HfZr3Si4S4 (space group I4mm, No. 107), substitutional N impurity at the S site (N_S) (next to 5 Zr), site fraction 1/8 | DFT (r2SCAN) (remark: doubtful) | energy of substitution 1.87 eV
Sn2SiGe3 (space group P3m1), In substituting for Sn (next to 3 Ge and 1 Si), 1 in 8 | MS2 (remark: doubtful: it includes the strain energy of another functional's geometry) | energy of substitution 0.45 eV
AlCu (space group R-3m, No. 166), substitutional Ga impurity at the Al site (Ga_Al), site fraction 1/16 | PET-OMAD-S (machine-learned potential) | energy of substitution 0.11 eV
VCoSi (space group F-43m), As substituting for Si, 1 in 8 | PET-OMAD-S (machine-learned potential) | energy of substitution 0.10 eV
chalcopyrite BeSnAs2, substitutional Ge impurity at the Sn site (Ge_Sn), site fraction 1/8 | PET-OMat-S (machine-learned potential) | energy of substitution 0.15 eV
Be24HfMn (space group C2/m, No. 12), substitutional Ga impurity at the Be site (Ga_Be) (site 5 of 10), site fraction 1/24 | MACE-MPA-0 (machine-learned potential) | energy of substitution 0.72 eV
MnNiTi2O6 (space group R3, No. 146), substitutional Au impurity at the Ni site (Au_Ni), site fraction 1/4 | r2SCAN+rVV10 (remark: doubtful: it includes the strain energy of another functional's geometry) | energy of substitution 3.83 eV
CoAgAl2 (space group P4/mmm, No. 123), substitutional Sn impurity at the Al site (Sn_Al), site fraction 1/16 | DFT (PBEsol) | energy of substitution 1.31 eV
CaHf2O5 (space group Cmcm), N substituting for O (next to 2 Ca and 2 Hf), 1 in 20 | LAK (remark: doubtful: it includes the strain energy of another functional's geometry) | energy of substitution 5.62 eV
rock-salt InN (space group Fm-3m), Hf substituting for In, 1 in 16 | DFT (PBEsol) | energy of substitution -3.77 eV
TaNbC2 (space group P-6m2, No. 187), substitutional vanadium impurity at the Nb site, site fraction 1/8 | MACE-MPA-0 (machine-learned potential) | energy of substitution 0.29 eV
SnSi5Ge6 (space group P31m, No. 157), substitutional P impurity at the Ge site (P_Ge) (site 3 of 3), site fraction 1/18 | r2SCAN+SOC (remark: doubtful: it includes the strain energy of another functional's geometry) | energy of substitution 0.38 eV